First-principles data

Formula	System	Functional	Mean N-Al bond length between it and the substrate before the kick [Å]	net Bader charge of the kicked nitrogen atom prior to recoil [e]	avg. Bader charge (bonded Al neighbors, pre-kick) [e]
AlN(10-10) fully terminated with F on the top Al atoms and H on the top N atoms, one per atom	recoil ejection of N from the surface, momentum imparted along the outward normal to N lying 2.47 Å below the uppermost atom and held to the surface by 4 N-Al bonds, 0.93 nm² surface cell at 0 K	r²SCAN	1.88	-2.39	2.41